First-principles data

r2SCAN shifted to the HSE06 gap + SOC predicts that Ba₂CaAl₂Sb₄ in C2/m, #12 has a long-wavelength refractive index of 3.50, a high-frequency dielectric constant ε∞ of 12.2, a refractive index n (λ = 589 nm) of 3.79, a long-wavelength refractive-index anisotropy of 0.245, a birefringence at 589 nm of 0.397 and an E_onset (direct absorption, α = 1/μm) of 0.51 eV. r2SCAN meta-GGA predicts that Ta₂PdPt in Cmmm, #65 has a Ta 5d PDOS at EF (states/eV/Ta atom) of 0.82, a Pd 4d PDOS at EF (states/eV/Pd atom) of 0.36 and a Pt 5d PDOS at EF (states/eV/Pt atom) of 0.29.